compound; space group; theory; energy of mixing from InAs and InSb in the F-43m structure [meV/atom]
ordered InSb0.5As0.5; P-4m2, tetragonal; PBE+D3(BJ); 20.44